rhombohedral CsLaTe2 (R-3m, no. 166) by r2SCAN+rVV10 => net spin moment 0.00 μB/atom
Pt2Si3 (P63/mmc) by r²SCAN => lowest energy change on exchanging the positions of two dissimilar atoms 1.59 eV
triclinic SnMo7(P2O7)8 (P-1, no. 2) by r2SCAN+U => mass per unit volume 3.48 g/cm³, ΔE vs. competing phases 5 meV per atom
cubic RaRuO3 (Pm-3m, no. 221) by r²SCAN => modulus of elasticity in shear 96 GPa, modulus of elasticity 241 GPa
orthorhombic Zr3CoN (Cmcm, no. 63) by r²SCAN => formation enthalpy -0.96 eV/atom
WNiSi (Pnma), (012) surface, no spin by r²SCAN => work function 4.66 eV
tetragonal BeSnP2 (I-42d, no. 122) by DD-RSH-CAM with spin-orbit coupling => calculated band gap E_g 1.66 eV
Sr2CoO4 (I4/mmm) by r²SCAN => average volume per atom 12.8 Å3/atom
CaAl2Se2S2 (Fddd) by r2SCAN+U, scaled to measurement => Mn²⁺ luminescence energy from r2SCAN+U 2.01 eV
trigonal Ca2Bi2Se5 (P-3m1, no. 164) by HSE06 => calculated minimum vertical gap between the valence and conduction bands 1.44 eV, calculated SOC-corrected band gap 0.70 eV
Ca2VO3 (P-3m1), (10-12) surface by r2SCAN+rVV10 => electron affinity E_ea calculated with a semilocal XC functional -0.12 eV, semilocal ionization energy 1.67 eV
tetragonal La2GeS(101) (I41/amd, no. 141) by r²SCAN => work function 2.83 eV
trigonal Er2AsBr2 (P-3m1, no. 164) by r2SCAN+rVV10 => bulk modulus K 34 GPa
cubic SrAuGa(211) (P213, no. 198) by r2SCAN+rVV10 => specific surface energy 0.97 J/m2
trigonal Mn2TiSe6 (P-3m1, no. 164) by r2SCAN+rVV10 => bulk modulus K 35 GPa
orthorhombic HgGeSe (Imm2, no. 44) by HSE06 => calculated band gap E_g 0.00 eV
monoclinic Ag2HfO3 (C2/m, no. 12) by r²SCAN => net spin moment 0.00 μB/atom
orthorhombic Mn3Pd5(001) (Cmmm, no. 65) by RPA, on RPBE's structures => ΔE_H* (RPA) -0.34 eV
tetragonal lutetium tetraboride (LuB4) (P4/mbm, no. 127), (201) surface by r2SCAN+rVV10 => specific surface energy 2.33 J/m2
orthorhombic ZrTiAs(101) (Pnma, no. 62) by r2SCAN+rVV10 => specific surface energy 2.06 J/m2
orthorhombic Mo5B6 (Cmmm, no. 65) by r²SCAN => mass per unit volume 8.35 g/cm³, ΔE vs. competing phases 41 meV per atom, cohesive energy per atom 6.40 eV/atom, total density of states (TDOS) at E_F 0.39 per eV per atom
tetragonal Mo2Pd3(001) (I4/mmm, no. 139) by r²SCAN => specific surface energy 1.49 J/m2
tetragonal barium molybdate by r²SCAN => modulus of elasticity in shear 26 GPa, modulus of elasticity 68 GPa
cubic Ca4GeSiO8(310) (F-43m, no. 216) by r²SCAN (remark: perhaps lowered by a distortion) => specific surface energy 0.99 J/m2
CaV3O6 (Immm) by r²SCAN => mass per unit volume 4.49 g/cm³, ΔE vs. competing phases 96 meV per atom, cohesive energy per atom 6.06 eV/atom
tetragonal Sc2PdCu(111) (P4/mmm, no. 123) by r²SCAN => work function 3.40 eV
monoclinic Zr8C3O2 (C2/m, no. 12) by r²SCAN => modulus of elasticity in shear 94 GPa, modulus of elasticity 239 GPa
orthorhombic Sr3CuAu2 (Cmcm, no. 63) by r2SCAN+rVV10 => bulk modulus K 40 GPa
trigonal Li2BrCl (P3m1, no. 156) by r²SCAN => mass per unit volume 2.36 g/cm³, ΔE vs. competing phases 8 meV per atom, cohesive energy per atom 3.34 eV/atom
CdZnSi2As4 (I-4) by r²SCAN => bulk modulus K 72 GPa
monoclinic Ra3Nb4O13 (C2/c, no. 15) by r²SCAN => mass per unit volume 5.17 g/cm³, ΔE vs. competing phases 130 meV per atom, cohesive energy per atom 6.32 eV/atom
orthorhombic Cu3TaTe2S2(110) (Cmm2, no. 35) by r2SCAN+rVV10 => electron affinity E_ea calculated with a semilocal XC functional 3.15 eV, semilocal ionization energy 4.46 eV